Crystal, Symmetry, Case, Method, Typical nearest-neighbor distance d(Ta–Ta) [Å], Typical nearest-neighbor distance from Ta to Cu [Å], Typical nearest-neighbor distance from Ta to Al [Å], Typical nearest-neighbor distance d(Cu–Cu) [Å], Typical nearest-neighbor distance from Cu to Al [Å], Typical nearest-neighbor distance d(Al–Al) [Å]
CuAl2, I4/mcm, "randomly placed Ta atoms on Al sites, 2.9 per 100 lattice sites, or 4% of the Al sites", DFT-PBEsol, 5.10, 2.67, 2.68, 2.40, 2.52, 2.70